Simulation summary

crystal & space group & method & remark & result & measured \\
\hline
C14 VBe$_2$ & - & r²SCAN & - & mass density 3.94 g/cm³; energy relative to competing phases -49 meV/atom; cohesive energy 4.34 eV atom⁻¹; electronic density of states at the Fermi level N(E$_F$) 0.53 per eV per atom & density = 3.8 g/cm³ \\
Tl2DyCuSe3 & R3m & r²SCAN & 4f moments left out & total magnetic moment per atom 0.00 Bohr magnetons per atom & - \\
monoclinic lanthanum bismuth oxide LaBiO$_4$ & C2/c & r²SCAN & - & formation energy from the elements -2.13 eV atom⁻¹ & - \\
cubic intermetallic Y$_4$PtAg$_3$ & Im-3m & PBEsol & - & theoretical bandgap energy 0.00 eV & - \\